## CuPF4 (Cmmm), at 12 GPa
PBE results
total magnetic moment per atom: 0.05 μB/atom

## Zn (R-3m)
PBEsol results
DOS within ~0.2 eV of E_F: 0.262 states/eV per atom
mean Fermi velocity ⟨v_F⟩: 14.08 10⁵ m/s